DFT results

| formula | space group | case | method | remark | result |
|---|---|---|---|---|---|
| MnC₂O₆ | R3̄ | sheet, 1L | PBEsol+SOC | - | CBM depth below vacuum 6.07 eV |
| CsRbCdSnTe₄ | I222 | - | LC-ωPBE | doubtful: it includes the strain energy of another functional's geometry | energy of mixing ΔE_mix (reference states: Rb₂CdSnTe₄ and Cs₂CdSnTe₄, both in space group I4̄2m) 3.011 meV atom⁻¹ |
| Y₄In₂O₉ | Cm | - | DFT (LDA) | doubtful: it includes the strain energy of another functional's geometry | enthalpy of formation -3.28 eV atom⁻¹ |
| K2ZrCl4Br2 | I4/m | - | MACE-MPA-0 (machine-learned potential) | - | GH 4.37 GPa; VRH-averaged elastic modulus E 10.96 GPa; elastic tensor component C11 11.53 GPa; elastic tensor component C12 2.84 GPa; elastic tensor component C13 6.07 GPa; elastic tensor component C33 16.00 GPa |
| Pt7Ge | Fm-3m | neutral Pt vacancy (next to 2 Ge and 10 Pt), 32-atom cell, Ge-rich | rVV10 | doubtful: it includes the strain energy of another functional's geometry | ΔEf -0.31 eV |
| KU2Se6 | Immm | Ta substituting for U, 25% Ta | BEEF-vdW | - | DOS near EF (about ±0.4 eV) 0.802 states/eV per atom; DOS spin polarization near EF 81.67 %; total magnetic moment per cell 6.598 Bohr magnetons; max. atomic spin moment ms 2.127 Bohr magnetons |
| TiW | R3 | - | HISS | - | DOS near EF (about ±0.4 eV) 0.491 states/eV per atom |
| GaB₂P₂Sb | P3m1 | (112̄0) surface plane, 7.2 Å thick | HLE16 | - | ionization potential 6.17 eV |